Calculated properties

Within DFT (r2SCAN), MnFeCoNi (space group P4mm, #99) is found to have a calculated band gap Eg of 0.00 eV.